We ran r2SCAN meta-GGA on monoclinic Ba2Sn3O8 (C2/m) and found that its mean onsite force constant of the barium atoms is 114 N/m, its mean onsite force constant of the tin atoms is 403 N/m and its mean onsite force constant of the oxygen atoms is 184 N/m. When n-type carriers in hexagonal CaCuSb (P63/mmc) is calculated with HSE06+SOC, the absolute Seebeck coefficient S(T = 900 K) at doping level N = 1e+18 cm⁻³ is -6 μV/K, the absolute Seebeck coefficient S(T = 900 K) at doping level N = 1e+19 cm⁻³ is -37 μV/K, the absolute Seebeck coefficient S(T = 900 K) at doping level N = 1e+20 cm⁻³ is -235 μV/K and the absolute Seebeck coefficient S(T = 900 K) at doping level N = 1e+21 cm⁻³ is -179 μV/K. We ran r2SCAN meta-GGA on orthorhombic Mg4(CN2)N2 (Pnma) (remark: has imaginary modes) and found that its largest imaginary phonon frequency is -86 cm-1, its max. phonon frequency is 2159 cm-1 and its maximum ωLO(Γ) is 2159 cm-1. We ran r2SCAN meta-GGA on monoclinic Li2ZnGeS4 (Pc) and found that its mass-specific isochoric heat capacity at 298 K is 0.618 J/g·K. We ran r2SCAN meta-GGA on orthorhombic AlSnO(BO3) (Pnma) (temp. 300 K) and found that its wavenumber below which vibrational modes carry 50% of the heat current is 60 cm-1 and its wavenumber below which vibrational modes carry 90% of the heat current is 252 cm-1. When Lu3Y5O12 (P1) is calculated with r2SCAN meta-GGA, the powder d_eff is 0.13 pm/V, the maximum SHG coefficient d for parallel pump and harmonic polarizations is 0.19 pm/V and the Miller's rule coefficient Δ is 0.006 pm/V. We ran r2SCAN meta-GGA on trigonal Th2N2Se (P-3m1) and found that its electron–LO-phonon coupling constant αe is 1.11, its electron-polaron binding energy Eb is 61 meV, its e⁻ polaron eff. mass is 0.72 m_e, its valence-band Fröhlich constant is 1.59, its E_bind of the hole polaron is 86 meV and its average LO phonon energy is 54 meV. We ran r2SCAN+U on trigonal Ga4Cr2O9 (P-3c1) (temp. 300 K) and found that its phonon thermal conductivity is 14 W/mK, its lattice thermal conductivity without isotope scattering is 14 W/mK, its lattice thermal conductivity at a crystallite size of 100 nm is 7.2 W/mK, its lattice thermal diffusivity (D_lat) is 4.5 mm²/s, its ρc_v is 3.12 MJ/(m³ K) and its heat-capacity-weighted relative anharmonic linewidth (% of phonon frequency) is 1.4. We ran r2SCAN+SOC on trigonal Mg2ZnP2 (P3m1) and found that its undoped conductivity σ divided by scattering time τ at 900 K is 0.0029 ×10¹⁸ per Ω m s. When tetragonal Ta (P-421m) is calculated with r2SCAN meta-GGA, the √⟨u²⟩ per Cartesian component for Ta at 298 K is 0.066 Å. When holes in CaLa2O4 (Pnma) is calculated with HSE06+SOC, the absolute Seebeck coefficient S(T = 300 K) at doping level N = 1e+18 cm⁻³ is 622 μV/K, the absolute Seebeck coefficient S(T = 300 K) at doping level N = 1e+19 cm⁻³ is 425 μV/K, the absolute Seebeck coefficient S(T = 300 K) at doping level N = 1e+20 cm⁻³ is 232 μV/K and the absolute Seebeck coefficient S(T = 300 K) at doping level N = 1e+21 cm⁻³ is 69 μV/K. When n-type carriers in hexagonal La2Si3O9 (P63/m) is calculated with r2SCAN+SOC, the absolute Seebeck coefficient S(T = 600 K) at doping level N = 1e+18 cm⁻³ is -732 μV/K, the absolute Seebeck coefficient S(T = 600 K) at doping level N = 1e+19 cm⁻³ is -534 μV/K, the absolute Seebeck coefficient S(T = 600 K) at doping level N = 1e+20 cm⁻³ is -337 μV/K and the absolute Seebeck coefficient S(T = 600 K) at doping level N = 1e+21 cm⁻³ is -147 μV/K. We ran r2SCAN meta-GGA on tetragonal AgSiBO4 (I-4) (remark: signs depend on the cell's orientation) and found that its e14 component of the piezoelectric stress tensor is -0.01 C m⁻², its e15 component of the piezoelectric stress tensor is -0.05 C m⁻², its e31 component of the piezoelectric stress tensor is 0.09 C m⁻² and its e36 component of the piezoelectric stress tensor is -0.30 C m⁻². We ran r2SCAN meta-GGA on tetragonal MgTiNi2Bi2 (I-42d) and found that its first moment of the normalized magnesium partial phonon density of states is 227 cm-1, its first moment of the normalized titanium partial phonon density of states is 207 cm-1, its first moment of the normalized nickel partial phonon density of states is 185 cm-1 and its first moment of the normalized bismuth partial phonon density of states is 104 cm-1. When monoclinic Cs2PaF7 (C2/c) is calculated with r2SCAN meta-GGA, the valence-band Fröhlich constant is 12.9 and the average LO phonon energy is 33 meV. We ran r2SCAN meta-GGA on hexagonal ordered MoSe0.5S1.5 (P-6m2) and found that its powder d_eff is 2.34 pm/V, its maximum SHG coefficient d for parallel pump and harmonic polarizations is 3.39 pm/V and its Miller's rule coefficient Δ is 0.002 pm/V.